First-principles data

With RPBE on rescaled r2SCAN geometries, we obtain for an isolated 0.91 nm thick (112) slab of Al3Ti intermetallic (space group I4/mmm) (Al3Ti-type (D0₂₂), 4 atomic layers, at 300 K, current direction [11-1]) (remark: not checked against measurements; functionals differ widely on its moments) a ballistic Landauer conductance per width of 5.21 G₀/nm, an area-normalized ballistic conductance of 0.436 ×10¹⁵ S/m², a (G_bal/A)/(G_bal/A)_bulk of 0.867 and a conductivity relative to bulk at the same constant relaxation time of 0.563.
Calculations on an isolated 1.24 nm thick (111) slab of titanium silicide (TiSi2) (space group Fddd) (a < b < c setting, 20 atomic layers, Si-terminated on both faces with the cut 0.28 Å above the next Si layer, ordered H adlayer of 4.4 atoms/nm² on the top face, 300 K, current along [1-10]) with PBEsol on rescaled r2SCAN geometries (remark: not checked against measurements) yield a ballistic Landauer conductance per width of 5.12 G₀/nm, an area-normalized ballistic conductance of 0.321 ×10¹⁵ S/m², a (G_bal/A)/(G_bal/A)_bulk of 0.514 and a conductivity relative to bulk at the same constant relaxation time of 0.231.
With PBEsol + non-self-consistent spin-orbit coupling on rescaled r2SCAN geometries, we obtain for a free-standing 1.14 nm thick (001) film of TaP (space group I41md) (8 atomic layers, unlike faces with the top one Ta-terminated, with 9 N atoms/nm² adsorbed in an ordered layer on the top face, 300 K, current along the less conductive in-plane <100> axis) (remark: not checked against measurements) a ballistic conductance per unit width for a Fermi level shift of -0.2 eV of 7.01 G₀/nm, a ballistic conductance per unit width for a Fermi level shift of -0.1 eV of 6.46 G₀/nm, a ballistic conductance per unit width for a Fermi level shift of +0.1 eV of 3.80 G₀/nm and a ballistic conductance per unit width for a Fermi level shift of +0.2 eV of 3.08 G₀/nm.
Calculations on an isolated 1.09 nm thick (110) slab of Ru2Al3 intermetallic (space group I4/mmm) (conduction along [1-10] at 300 K, 5 atomic planes thick) with PBEsol + non-self-consistent spin-orbit coupling on rescaled r2SCAN geometries (remark: not checked against measurements) yield a ballistic Landauer conductance per width of 6.69 G₀/nm, an area-normalized ballistic conductance of 0.477 ×10¹⁵ S/m², a (G_bal/A)/(G_bal/A)_bulk of 0.934 and a conductivity relative to bulk at the same constant relaxation time of 0.613.
Calculations on an isolated 0.31 nm thick (010) slab of rhodium silicide (RhSi) (space group Pnma) (conduction along [001] at 300 K, 2 atomic planes thick) with RPBE on rescaled r2SCAN geometries (remark: not checked against measurements; very sensitive to the Fermi level) yield a ballistic Landauer conductance per width of 1.69 G₀/nm, an area-normalized ballistic conductance of 0.419 ×10¹⁵ S/m², a (G_bal/A)/(G_bal/A)_bulk of 1.84 and a conductivity relative to bulk at the same constant relaxation time of 1.82.
Calculations on an isolated 1.73 nm thick (010) slab of zirconium silicide (ZrSi2) (space group Cmcm) ([001] transport at 300 K, 11 atomic layers, two Si-terminated surfaces with an as-cut outer Si–Zr interlayer distance of 2.14 Å) with r²SCAN (remark: not checked against measurements) yield a ballistic Landauer conductance per width of 12.1 G₀/nm, an area-normalized ballistic conductance of 0.539 ×10¹⁵ S/m², a (G_bal/A)/(G_bal/A)_bulk of 1.44 and a conductivity relative to bulk at the same constant relaxation time of 1.20.
Calculations on an isolated 1.53 nm thick (111) slab of Al2Sc intermetallic (space group Fd-3m) ([1-21] transport at 300 K, 13 atomic layers, two Al-terminated surfaces with an as-cut outer Al–Sc interlayer distance of 1.64 Å) with PBEsol on rescaled r2SCAN geometries (remark: not checked against measurements) yield a ballistic conductance per unit width for a Fermi level shift of -0.2 eV of 10.5 G₀/nm, a ballistic conductance per unit width for a Fermi level shift of -0.1 eV of 9.09 G₀/nm, a ballistic conductance per unit width for a Fermi level shift of +0.1 eV of 8.01 G₀/nm and a ballistic conductance per unit width for a Fermi level shift of +0.2 eV of 6.54 G₀/nm.
Calculations on a free-standing 1.94 nm thick (001) film of Al3Zr (space group I4/mmm) (D023 structure, 13 atomic layers, both faces Al-terminated and cut 2.14 Å above the next Al/Zr layer, 300 K, current along [010]) with PBEsol + non-self-consistent spin-orbit coupling on rescaled r2SCAN geometries (remark: not checked against measurements) yield a ballistic conductance per unit width for a Fermi level shift of -0.2 eV of 9.83 G₀/nm, a ballistic conductance per unit width for a Fermi level shift of -0.1 eV of 11.4 G₀/nm, a ballistic conductance per unit width for a Fermi level shift of +0.1 eV of 13.4 G₀/nm and a ballistic conductance per unit width for a Fermi level shift of +0.2 eV of 13.3 G₀/nm.